Calculations on SiF4 adsorption on clean Ia-3 In2O3(111) (not dissociated, surface concentration 0.56E14 cm-2) with r2SCAN+rVV10 (remark: at best metastable, as a reacted form is lower in r2SCAN+rVV10) yield a Bader net charge on the adsorbed molecule or its fragments of -0.05 e and a VL shift upon adsorption of 0.60 eV.